Simulation summary

When TiAgAl2 (P4/mmm, #123) is calculated with rVV10, the electronic DOS in a window of about ±0.4 eV centered on the Fermi energy is 0.520 states/eV per atom.
We ran HSE on YVO4 (yttrium orthovanadate) (C2/c, #15) and found that its calculated width of the largest electronic gap close to EF is 4.346 eV and its calculated gap between the highest occupied and lowest unoccupied levels is 4.346 eV. Measurements on YVO4 (I41/amd) find a band gap of 3.8 eV.